Calculated properties

amorphous InGaZnO$_4$, O atom (neighbours Ga at 1.86 Å (which has 5 O), In at 2.09 Å (5 O), In at 2.12 Å (5 O); 3.39 Å from the defect) at an O vacancy holding one H (charge -1; as H on metal; the missing O was bonded to 3 In and 1 Zn; nearest metals Zn at 1.6 Å, In at 2.0 Å, In at 2.3 Å, In at 2.5 Å and Ga at 3.6 Å) by LAK ΔSCF on r²SCAN geometries (remark: not checked against measurements; a learned potential made the glass; metals trap two of the electrons, and in HSE06 such forms are almost never as stable as charge +1; without the cell's charged background, about 0.2 eV higher per unit of positive charge) => E$_B$(O 1s) − ⟨E$_B$(O 1s, defect-free film)⟩ -0.40 eV
amorphous SiO$_2$ with 4.1 OH/nm², reaction Ru(tmm)(CO)3 → Ru(tmm)(CO)2* + CO (Ru(tmm)(CO)3 = tricarbonyl(trimethylenemethane)ruthenium) at a full inhibitor layer of CF3COOH (bound by CF3COOH + OH* → C2O2F3* + H2O; 3.4 per nm²), A = 1.45 nm², P = 10 Pa by transition-state theory on rev-vdW-DF2//r²SCAN+rVV10 (remark: not checked against measurements; an unconfirmed saddle; one patch of a glass that a learned potential made; the separated products may be too high; the slab has a lower form; with estimated vibrations) => log10 of the net rate per site in s⁻¹ at 150 °C, ignoring competing reactions -23.7, log10 of the net rate per site in s⁻¹ at 250 °C, ignoring competing reactions -19.5, log10 of the net rate per site in s⁻¹ at 350 °C, ignoring competing reactions -16.7